crystal  system  functional  Hirshfeld charge on the Sn atom [e]  Hirshfeld charge on the Cl atom [e]  Hirshfeld charge on the ethoxo ligand [e]  Hirshfeld spin population on the Sn atom  Hirshfeld spin population on the Cl atom  Hirshfeld spin population on the ethoxo ligand
gaseous SnCl(OEt)⁻  doublet, anion of: chloro(ethoxo)tin  ωB97X-D3(BJ)  -0.11  -0.42  -0.47  0.86  0.05  0.09